First-principles data

| compound | space group | case | experiment | functional | remark | ionization energy [eV] |
|---|---|---|---|---|---|---|
| chalcopyrite LiInSe2 | I-42d | (110) surface, 6.3 Å film | - | HSE06@PBE | - | 6.37 |
| Pb2SnS2Se | P3m1 | (11-20) surface, 4.3 Å film | - | GGA-PBE | - | 4.63 |
| CaMg2Sb2 | P-3m1 | (0001) surface, 7.5 Å film | - | HSE06@PBE | - | 4.31 |
| MgGeAs2 | Pna2_1 | (010) face, 12.6 Å film | - | PBEsol+D3 | - | 5.21 |
| tetragonal ZnP2 | - | (001) face, 9.2 Å film | - | HSE06@PBE | - | 5.51 |
| zinc-blende MgSe | F-43m | (110) face, 12.6 Å film | - | HSE06@PBE | - | 6.85 |
| Rb2S | - | film with its surfaces parallel to the (111) planes, about 9 Å thick, with Na for the outermost Rb | - | GGA-PBE | - | 4.14 |
| MgTiO3 | C2/m | (001) face, 17.8 Å film | - | LDA | - | 8.39 |
| CsRbPt3S4 | Fmm2 | (110) face, 5.5 Å film | - | GGA-PBEsol | - | 3.47 |
| AlN | Fm-3m | (110) surface, 4.3 Å film | AlN (P63mc): ionisation energy 9.5 eV (air-exposed epitaxial film, unchanged after sputter and anneal, synchrotron ARUPS) | r²SCAN | - | 4.45 |
| ordered CdS0.5Se0.5 | P4/mmm | (110) face, 5.5 Å film | - | PBE+D3 | - | 5.34 |
| W3SeS5 | - | 2D sheet | - | r²SCAN | doubtful | 5.92 |
| CdCl2 | R-3m | 2D sheet, 1 layer | - | r2SCAN+D3(BJ) | - | 8.38 |
| MoSTe | R3m | sheet, 1 layer | - | rSCAN | doubtful | 6.12 |
| ordered PbSe0.6Te0.4 | C2/m | (110) face, 8.3 Å film | - | HSE06@PBE | - | 5.00 |
| SnHgSeTe | R3m | 2D sheet, 1 layer | - | LDA | doubtful | 4.72 |